According to GAM, CoPt₂Al₄ in P2/m (remark: doubtful: it includes the strain energy of another functional's geometry) has an energy of mixing from Pt3Al4 and Co3Al4 in the R-3m structure of -22.55 meV/atom.